First-principles data

Task: estimate the r²SCAN result for CaRhPdP₂ (I4̄m2, tetragonal).
Answer: width of hyperbolic range 0.00 eV and mean interband ε2 from 800 to 2500 nm 22

Task: estimate the r²SCAN result for Y3Mg3Ir2Pt (P-62m).
Answer: width of hyperbolic range 0.00 eV and mean interband ε2 from 800 to 2500 nm 42

Q: What does r²SCAN give for CaLa3Au2 (Pmc21)?
A: The width of hyperbolic range is 0.00 eV and the mean interband ε2 from 800 to 2500 nm is 35.

Task: estimate the r²SCAN result for Mg₃ZrPt₄ (Pmma, orthorhombic).
Answer: width of hyperbolic range 0.00 eV and mean interband ε2 from 800 to 2500 nm 45

Q: What does r²SCAN give for Mg4Cu2In5 (P2/m)?
A: The width of hyperbolic range is 0.00 eV and the mean interband ε2 from 800 to 2500 nm is 76.

Task: estimate the r²SCAN result for Sr₂Pt₆GaB (R3̄m, rhombohedral).
Answer: width of hyperbolic range 0.00 eV and mean interband ε2 from 800 to 2500 nm 23

Q: What does r²SCAN give for CuTa4Se8 (P63/mmc)?
A: The width of hyperbolic range is 0.00 eV and the mean interband ε2 from 800 to 2500 nm is 9.4.

Q: What does r²SCAN give for Ca2LaMg9 (R-3m)?
A: The width of hyperbolic range is 0.00 eV and the mean interband ε2 from 800 to 2500 nm is 49.